Computed values

Q: What does PBEsol give for the trigonal TaGeSi (0001) surface (P3212, No. 153) (6.6 Å thick)?
A: The work function is 4.32 eV.

Q: What does optB88-vdW give for a (110)-oriented slab of MgTiAgTl (ca. 10 Å thick)?
A: The work function is 4.33 eV.

Task: estimate the rev-vdW-DF2 result for the (11-20) surface of Al2CS (R-3m) (8.0 Å film) (remark: doubtful).
Answer: work function 4.79 eV

Q: What does r2SCAN give for the (100) surface of IrPdGe (P4/nmm) (5.8 Å film)?
A: The work function is 4.93 eV.

Task: estimate the PBE+D4 result for the orthorhombic SrSi (100) surface (Cmcm, No. 63) (9.4 Å thick).
Answer: work function 3.22 eV

Q: What does PBEsol give for the (100) surface of CoNi2Si6 (I4/mmm) (7.6 Å film)?
A: The work function is 4.96 eV.

Q: What does PBE give for the trigonal CoPtNi (11-20) surface (P3m1, No. 156) (5.3 Å thick)?
A: The work function is 4.77 eV.

Q: What does PBE give for the tetragonal RbFe2As2 (101) surface (I4/mmm, No. 139) (7.2 Å thick)?
A: The work function is 3.72 eV.

Task: estimate the PBEsol result for the (110) surface of NbNi2In (P4/mmm) (6.6 Å film).
Answer: work function 4.38 eV

Task: estimate the RPBE result for the (110) surface of CsCl-type SiRu (Pm-3m) (10.3 Å film).
Answer: work function 4.77 eV

Q: What does LDA give for the monoclinic Al2Cu (100) surface (C2/m, No. 12) (4.0 Å thick)?
A: The work function is 4.44 eV.

Task: estimate the PBE+D3 result for Se substituting for P (site 5 of 6) in a sheet of GeSiP2 (5.56% Se) (remark: doubtful).
Answer: work function 4.16 eV